formula  system  method  smallest bond length between C of the adsorbate and Rh of the surface [Å]  smallest bond length between H of the adsorbate and Rh of the surface [Å]  r_max(C–H), adsorbate-internal bonds [Å]
CH2 on Rh(111) with 1.3 hfac nm⁻² preadsorbed  1.57 nm² cell, hfac: hexafluoroacetylacetonate  rev-vdW-DF2  2.02  1.84  1.19